- Li5NaB2N4 in P2/m: r2SCAN meta-GGA theoretical density 1.91 g/cm3, decomposition energy (negative if stable) 22 meV atom⁻¹, crystal binding energy relative to isolated atoms 4.27 eV per atom